Computed values

compound	symmetry	system	theory	remark	CBM depth below vacuum [eV]	experimental value
Cs3Rb2I5	-	(100)-oriented slab, approximately 8 Å thick, {211} in cubic notation, with potassium replacing the outermost cesium	HSE06	-	2.04	-
WAlO4	P21/c	(010) surface, 9.0 Å film	HISS	doubtful	4.96	-
VMoTaO6	P-42_1m	(101) surface plane, 8.3 Å thick	HSE12	-	4.22	-
LaSeO3F	P2_1/m	(001) surface plane, 20.1 Å thick	r2SCAN+D3(BJ)-ATM	-	1.22	-
Mg2Cd3S5	I-4m2	(100) surface plane, 8.2 Å thick	SOGGA	-	3.93	-
Ga3AlP2Sb2	R3m	(11-20) surface plane, 4.1 Å thick	PBEsol	-	3.75	-
lanthanum niobate (LaNbO4)	P2/c	(010) surface plane, 5.7 Å thick	HSEsol+SOC	-	1.91	-
Hf2ZrS4Se2	Cm	2D form, 2-layer	PBEsol	-	5.21	-
Ge3C2	Imm2	(110) surface, 8.1 Å film	LDA	-	4.51	-
CaTaNO2	I4/mcm	(100) surface plane, 5.4 Å thick	HSE06	-	2.10	-
Li3OsO4	C2/m	(010) surface plane, 5.8 Å thick	HSE06	not the ground state; doubtful	3.78	-
CdGeBr4	C2/m	sheet, 1 layer	HSE12s	-	3.45	-
ScCuOS	R-3m	(11-20) surface plane, 7.2 Å thick	HSE06	-	3.39	-
ramsdellite titanium dioxide	-	(100) surface plane, 14.1 Å thick	r2SCAN	-	5.20	TiO2 (phase not stated): electron affinity = 4.1 eV (from conduction band minimum versus vacuum)
Ca2PtO4	Pbam	(100) surface plane, 14.3 Å thick	r2SCAN+rVV10	-	3.78	-
KBaBi	P6_3/mmc	(11-20) surface plane, 12.1 Å thick	HSE06	-	2.39	-
Mo2Se3Te	P2/m	2D form, 3-layer	r2SCAN+D3(BJ)	doubtful	4.32	-
SrGeN2	I-42d	(110) surface plane, 4.0 Å thick	vdW-DF-cx	-	1.81	-
SrCaSb	I4/mmm	(100) surface, 4.8 Å film	r2SCAN+D3(BJ)+SOC	-	2.15	-
Mg2Zn3Se2Te3	R3m	(11-20) surface plane, 8.5 Å thick	PBEsol	-	3.60	-
orthorhombic silver indium sulfide	-	(100) surface plane, 10.5 Å thick	HSE06	-	4.47	-
CdSiSb2	I-42d	(110) surface plane, 6.7 Å thick	HSE06	-	4.59	-
tetragonal scheelite bismuth vanadate	I4_1/a	(101) surface plane, 14.0 Å thick	HLE16	-	5.14	-
thallium bromide (TlBr)	P6_3/mmc	(11-20) surface plane, 11.2 Å thick	WC	-	3.02	-
magnesium cyanamide (MgCN2)	-	(11-20)-oriented slab, ca. 8 Å thick, outermost magnesium exchanged for cadmium	HSE06	-	1.93	-
CdAl4Sb4S	R3m	(11-20) surface plane, 8.7 Å thick	HSE06	-	3.79	-
zirconium titanate (ZrTiO4)	P2_1	(001) surface plane, 15.3 Å thick	SCAN	-	1.25	-
HgTlCl	P4/nmm	(100) surface plane, 4.4 Å thick	r2SCAN	-	2.84	-
MgZnSSe	P6_3mc	(10-10) surface plane, 6.9 Å thick	PBEsol	-	3.80	-
CrSeI	P21/m	sheet, 1 layer	HSE06	-	4.27	-
MgAgCl3	P-31m	(10-10) surface, 5.7 Å film	r2SCAN	-	3.74	-
PbGe2Br6	-	neutral Va_Br center (next to 2 Ge and 1 Pb) in a sheet, 27-atom simulation cell	HISS	-	4.57	-